Calculated properties

crystal  space group  case  functional  lowest optical phonon at the zone centre (negative if imaginary) [cm⁻¹]
Ti3MoSi4  Pmmm  -  PET-MAD-S 1.6 (machine-learned potential)  -75.09
KBaZrNbO6  F-43m  -  MACE-MPA-0 (machine-learned potential)  60.86
SrCeAlO4  I4mm  -  DFT-PBEsol  114.3
GeSb2Te4  -  2D form  DFT-PBE  27.56